Calculated properties

At the DFT-PBEsol level, a Ni2Si(010) slab [Pmmn] (film thickness 7.5 Å) shows a DOS within ~0.2 eV of EF of 0.660 states/eV per atom.
According to hybrid DFT (HSE06), a Pd3Ag4(010) slab [Immm] (film thickness 5.9 Å) has a DOS within ~0.2 eV of EF of 0.260 states/eV per atom.